First-principles data

Formula & System & Theory & Remark & in-plane surface stress τ in the direction of the 7.11 Å cell vector (positive in tension) [N/m] & Surface stress in the in-plane direction orthogonal to the 7.11 Å edge of the surface cell (positive values tensile) [N/m] & Surface shear stress magnitude along the 7.11 Å cell vector [N/m] \\
\hline
a free-standing (111) film of 3 cation layers cut from polar orthorhombic (Pca21) HfO2 & polar axis c, 1×2 cell, with 1 × (O²⁻ added on the positive face and O²⁻ taken off on the negative face) per 90 Å² cell & r2SCAN+rVV10 & not checked against measurements & 5.72 & 3.37 & 0.61 \\